| Compound | Symmetry | Theory | Computed Eg [eV] |
|---|---|---|---|
| monoclinic NbIr2 | C2/m | AM05 | 0.0 |
| orthorhombic MnCo2Zn3 | Cmmm | MS0 | 0.0 |